Within HISS, defect complex of an oxygen vacancy and an added sulfur atom near the a-La2O3/a-SiO2 heterointerface (1.8 Å into the amorphous La2O3 from interface 1) (remark: one site in one model; a metastable level in HSE06; the defect moves or rebonds away from this site; includes a wider rearrangement of the stack; its depth differs with its charge; the same calculation in HSE06 missed its lab check) is found to have an E_t − E_v (+1/0), a-La2O3 of 1.77 eV.
A suspended (111)-oriented film, 0.46 nm in thickness, of Mo [No. 229] (5 atomic layers, 300 K, current along [10-1]) was studied in PBEsol on rescaled r²SCAN geometries (remark: not checked against measurements; very sensitive to the Fermi level), where its relative conductivity σ/σ_bulk (constant-τ approximation, same τ for both) equals 0.0713.
The etch reaction NiF2(s) + 2 HCOOH(g) → Ni(HCOO)2(g) + 2 HF(g) of bulk NiF2 [P42/mnm] was studied in ωB97M-V//r²SCAN+rVV10 (remark: only r2SCAN+rVV10 has a lab check's verdict; another spin state is close in energy), where its overall reaction energy per removed atom equals 2.72 eV.
An O atom (bonded to 2 In and 2 Zn; 2.79 Å from the defect) at an O vacancy holding one H (charge -1; as H on metal; the missing O was bonded to 2 In, 1 Ga and 1 Zn; nearest metals Ga at 1.8 Å, In at 2.1 Å, In at 2.2 Å, Zn at 2.2 Å and In at 3.5 Å) in amorphous InGaZnO_x (In/Ga/Zn molar ratio 5/1/3) was studied in HSE06 on r²SCAN geometries (remark: such values missed their lab check; a learned potential made the glass; it may ionize in a larger cell; metals trap two of the electrons, and in HSE06 such forms are almost never as stable as charge +1), where its ¹⁷O NMR quadrupolar coupling parameter C_Q equals 4.28 MHz.
Within HSE, sodium replacing aluminum (Na(Al)) in Al8As7Sb [No. 216] (an ordered alloy, on the 16e site with 4 As neighbours at a mean 2.48 Å, with the pure elements as reservoirs) (remark: not checked against measurements) is found to have a midgap formation energy of 2.42 eV, a defect charge state q (E_F at midgap) of -2 e, a defect formation energy of the -1 charge state for E_F at the valence band edge of 3.40 eV and a defect formation energy of the -2 charge state for E_F at the valence band edge of 4.08 eV.
Palladium replacing titanium (Pd(Ti)) in rutile O2Ti (charge +1, spin 1/2, about C1 symmetry, nucleus: O with 1 Pd at 1.94 Å and 2 Ti at 2.16 to 2.19 Å, with the most spin) was studied in HSE (remark: a lower, rearranged state exists), where its isotropic ¹⁷O hyperfine constant A_iso equals -54.0 MHz, its ¹⁷O anisotropic hfi parameter (A∥ − a)/2 equals -123 MHz, its oxygen-17 quadrupole coupling constant (QCC) equals -10.9 MHz, its η_EFG equals 0.84, its Voronoi spin population of the atom equals 0.831 electrons and its s contribution to the site's PAW-sphere spin magnetisation equals 0.013 electrons.
An O atom (bonded to 3 In and 2 Zn; 3.32 Å from the defect) at an O vacancy holding one H (charge -1; as H on metal; the missing O was bonded to 3 In; nearest metals In at 2.1 Å, In at 2.2 Å, In at 2.3 Å, Zn at 3.1 Å and Zn at 3.2 Å) in a-In-Zn-O (cation ratio In:Zn = 1:1) was studied in LAK on r²SCAN geometries (remark: such values missed their lab check; a learned potential made the glass; it may ionize in a larger cell; metals trap two of the electrons, and in HSE06 such forms are almost never as stable as charge +1), where its ¹⁷O NMR quadrupolar coupling parameter C_Q equals 1.02 MHz.
Within RPBE on r²SCAN+rVV10 geometries, one Cs atom on a free-standing octahedral (1T) HfS2 monolayer missing one S atom from its upper face (remark: the same calculation in r2SCAN+rVV10 missed its lab check; may not be converged) is found to have an energy of the transition state for crossing the sheet, with the free atom as zero of 3.90 eV and a transition-state energy for passing through the sheet, relative to an adatom on the pristine sheet of 6.37 eV.
Within GGA-PBEsol, Pca21 HfO2 with N replacing 3.12% of the anions and H replacing 3.12% of the anions (stress-free, Hf32O60N2H2 cell, single domain, axis 1 the long one and 3 along the polarization as counted from fluorite) (remark: not checked against measurements) is found to have an elastic stiffness C11 of 392 GPa, an elastic stiffness C22 of 393 GPa, an elastic stiffness C33 of 396 GPa, an elastic stiffness C23 of 133 GPa, an elastic stiffness C13 of 121 GPa and an elastic stiffness C12 of 152 GPa.
Mercury replacing tin (Hg(Sn)) in rutile O2Sn (net spin 1 μB at charge -1 and 0 μB at charge -2) was studied in HSE, where its total mass-weighted distortion ΔQ (-1/-2) equals 1.63 amu^½ Å and its maximum displacement of any atom between the q = -1 and q = -2 geometries equals 0.12 Å.
the reaction SiClCH3* → SiCH3* + Cl* on Si-terminated Mo5Si3(110) was studied in r²SCAN+rVV10//rev-vdW-DF2 (remark: not checked against measurements), where its reaction energy for separately adsorbed reactants and products equals -0.44 eV.
Within HSE, N on O's site next to Na on Mg's site in MgO [Fm-3m] (charge -1, spin 1/2, about C4v symmetry, nucleus: Mg with 5 O at 2.05 to 2.11 Å and 1 N at 2.10 Å, 2.1 Å from the atom with the most spin) is found to have a ²⁵Mg quadrupolar coupling constant C_Q of 0.95 MHz, a Voronoi spin population of the atom of 0.051 electrons, a s contribution to the site's PAW-sphere spin magnetisation of 0.006 electrons, a local p-channel spin population (PAW-sphere projection) of 0.011 electrons and a d-projected spin magnetization within the atom's PAW sphere of 0.007 electrons.